Calculations on Sn on Hf's site next to interstitial O in monoclinic HfO2 (space group P21/c) (charge +1, spin 1/2, about C1 symmetry, nucleus: Sn with 7 O at 2.03 to 2.40 Å, part of the defect, 2.84 Å from the atom with the most spin) with r²SCAN on HSE06 geometries yield a net spin within the atom's Voronoi cell of 0.003 electrons.
With r²SCAN on HSE06 geometries, we obtain for Sc on Si's site next to a vacancy of C in 4H-SiC (space group P63mc) (4H polytype, charge -2, spin 1/2, on the hexagonal site of C and the quasi-cubic site of Si, about Cs symmetry, nucleus: Si with 3 C at 1.91 to 1.92 Å, 2.67 Å from the atom with the most spin) a net spin within the atom's Voronoi cell of 0.019 electrons.
With r²SCAN on HSE06 geometries, we obtain for the Be-Be pair (Be_{C}–Be_{C}) in diamond (carbon) (charge +1, spin 1/2, about Cs symmetry, nucleus: C with 3 C at 1.50 to 1.53 Å and 1 Be at 1.86 Å, 2.71 Å from the atom with the most spin, mean of 2 alike) a net spin within the atom's Voronoi cell of 0.097 electrons.
Calculations on a Sb dopant on a N site (Sb_{N}) in 2H-aluminum nitride (charge -1, spin 1/2, about Cs symmetry, nucleus: Sb with 4 Al at 2.36 to 2.41 Å, part of the defect, 2.41 Å from the atom with the most spin) with PBEsol on HSE06 geometries yield a net spin within the atom's Voronoi cell of 0.000 electrons.
With DD-PBE0 on HSE06 geometries, we obtain for the N-N pair (N_{O}–N_{O}) in rutile germanium dioxide (space group #136) (charge +1, spin 1/2, about C1 symmetry, nucleus: Ge with 5 O at 1.87 to 1.89 Å and 1 N at 2.08 Å, 3.11 Å from the atom with the most spin) (remark: this charge is never the stable one) a net spin within the atom's Voronoi cell of 0.024 electrons.
With DFT-HSE06, we obtain for the F-F pair (F_{O}–F_{i}) in monoclinic zirconia (charge -1, spin 1/2, on the O site with 3 Zr at a mean 2.09 Å, about C1 symmetry, nucleus: F with 3 Zr at 2.19 to 2.34 Å, 1 F at 2.27 Å and 1 O at 2.39 Å, part of the defect, 2.31 Å from the atom with the most spin) a net spin within the atom's Voronoi cell of 0.015 electrons and a p-orbital spin population in the atom's PAW sphere of 0.003 electrons.
Calculations on a Mn dopant on a Hf site (Mn_{Hf}) in HZO (space group #7) (polar orthorhombic phase, Hf and Zr in alternate (001) planes, charge -1, spin 2, about C1 symmetry, nucleus: Mn with 6 O at 1.93 to 2.44 Å, part of the defect and with the most spin) with DFT-HSE06 yield a net spin within the atom's Voronoi cell of 3.862 electrons, an atomic s spin population ρs (PAW sphere) of 0.029 electrons, a p-orbital spin population in the atom's PAW sphere of 0.027 electrons and a d contribution to the site's PAW-sphere spin magnetisation of 3.768 electrons.
Calculations on interstitial vanadium (V, which isn't a vacancy) in zinc-blende SiGe (space group F-43m) (an ordered alloy, charge +1, spin 2, about Td symmetry, nucleus: Ge with 4 Si at 2.38 to 2.40 Å, 4.89 Å from the atom with the most spin, mean of 4 alike) with r²SCAN on HSE06 geometries (remark: the ground state is unsure; a mean over unlike nuclei or directions) yield a net spin within the atom's Voronoi cell of 0.012 electrons.
With PBEsol on HSE06 geometries, we obtain for a Cu dopant on a Ga site (Cu_{Ga}) in zinc-blende gallium phosphide (charge 0, spin 1, about C3v symmetry, nucleus: P with 1 Cu at 2.27 Å and 3 Ga at 2.34 Å, 2.27 Å from the atom with the most spin) (remark: sensitive to the k-mesh) a net spin within the atom's Voronoi cell of 0.045 electrons.
Calculations on interstitial Fe in zinc-blende GaAs (space group F-43m) (charge +2, spin 2, about C3v symmetry, nucleus: Ga with 4 As at 2.43 to 2.54 Å and 1 Fe at 2.86 Å, 2.86 Å from the atom with the most spin, mean of 3 alike) with PBEsol on HSE06 geometries yield a net spin within the atom's Voronoi cell of 0.021 electrons.
Calculations on a Rh dopant on a Ga site (Rh_{Ga}) in wurtzite gallium nitride (charge +1, spin 1/2, about C1 symmetry, nucleus: Rh with 4 N at 1.95 to 2.00 Å, part of the defect and with the most spin) with DD-PBE0 on HSE06 geometries yield a net spin within the atom's Voronoi cell of 0.559 electrons.
Calculations on a Ni dopant on a Ti site (Ni_{Ti}) in rutile titanium dioxide (space group #136) (charge +1, spin 1/2, about C1 symmetry, nucleus: Ti with 6 O at 1.82 to 2.24 Å, 2.24 Å from the atom with the most spin) with r²SCAN on HSE06 geometries (remark: this charge is never the stable one; the ground state is unsure) yield a net spin within the atom's Voronoi cell of -0.016 electrons.
Calculations on the C-C pair (C_{N}–C_{N}) in sinoite (disilicon dinitride oxide) (charge -1, spin 1/2, about C1 symmetry, nucleus: Si with 1 O at 1.64 Å, 2 N at 1.72 to 1.73 Å and 1 C at 1.79 Å, 1.79 Å from the atom with the most spin) with DFT-HSE06 yield a net spin within the atom's Voronoi cell of 0.020 electrons, an atomic s spin population ρs (PAW sphere) of -0.003 electrons, a p-orbital spin population in the atom's PAW sphere of -0.003 electrons and a d contribution to the site's PAW-sphere spin magnetisation of 0.010 electrons.
Calculations on In on Si's site next to Se on Si's site in diamond cubic Si (space group Fd-3m) (charge 0, spin 1/2, about C3v symmetry, nucleus: Si with 4 Si at 2.35 to 2.36 Å, 5.82 Å from the atom with the most spin, mean of 3 alike) with r²SCAN on HSE06 geometries (remark: probably depends on the cell's size) yield a net spin within the atom's Voronoi cell of 0.005 electrons.